Computed values

1. B_Si at the (103)[010] symmetric tilt grain boundary in C11b MoSi$_2$, one solute atom per 0.99 nm²: r2SCAN (remark: not checked against measurements) segregation energy at the most stable site, relative to a substitutional site in bulk MoSi$_2$ (negative = favorable segregation) -0.38 eV
2. S replacing Si at the coincidence heterointerface of the tetragonal polymorph of MoSi$_2$, (110) face, and the Ti-terminated (111) face of TiN, one solute atom per 0.71 nm², matched at 4:9 surface cells, rotated by 0.1°, TiN strained by 0.9% and 0.6%: r2SCAN (remark: not checked against measurements; an idealized interface, with no sites tried inside the TiN) segregation energy at the most stable site, relative to a substitutional site in bulk MoSi$_2$ (negative = favorable segregation) -1.25 eV
3. Si substituting for Mo at the coincidence interface of tetragonal MoSi2(110) with bcc Ta(110), substituting on the most open Mo site, one antisite atom per 1.06 nm², matched at 3:7 surface cells, rotated by 24.7°, Ta strained by 1.4% and -3.1%: r2SCAN (remark: not checked against measurements; an idealized interface, with no sites tried inside the Ta) ΔE$_{seg}$ from a substitutional site in bulk MoSi$_2$ (negative = attractive) -2.83 eV
4. Co substituting for Mo at the coincidence interface of tetragonal MoSi2(110) with Si-terminated 3C-SiC(111), substituting for Mo 1.2 Å from the interface plane, one solute atom per 0.71 nm², matched at 4:9 surface cells, rotated by 0.1°, SiC strained by -2% and -2.3%: r2SCAN (remark: not checked against measurements; an idealized interface, with no sites tried inside the SiC) ΔE$_{seg}$ from a substitutional site in bulk MoSi$_2$ (negative = attractive) -1.86 eV